First-principles data

r²SCAN run on ThRuGa2 in Cmcm finished: ΔEf = -0.60 eV atom⁻¹
r²SCAN run on ZnPtSc in Pnma finished: ΔEf = -0.99 eV atom⁻¹
r²SCAN+rVV10 run on Cd3MgCl8 in R-3m finished: ΔEf = -1.62 eV atom⁻¹
r²SCAN run on chlorspodiosite (Ca2PO4Cl) finished: ΔEf = -3.12 eV atom⁻¹
r²SCAN run on InScO3 in Ibca finished: ΔEf = -2.83 eV atom⁻¹
PBEsol run on Au2NiHo2Sb2 in P-4m2 finished: ΔEf = -0.71 eV atom⁻¹
r²SCAN+rVV10 run on NbOBrF2 in P21 finished: ΔEf = -2.67 eV atom⁻¹
HSE06+D3 run on AgTl2SeBr in Pnma finished: ΔEf = -0.43 eV atom⁻¹